Computed values

Mo vacancy near the amorphous HfO₂/monolayer MoS₂ interface, 3.0 Å into the monolayer MoS2 from interface 1, at a site bonded to 6 S by HSE06+D3(BJ) (remark: one site in one model; the carrier is trapped on other atoms nearby; this method missed its lab check) -> isotropic 95Mo hyperfine splitting constant of the atom bearing the most spin density, in the 0 charge state 12.6 MHz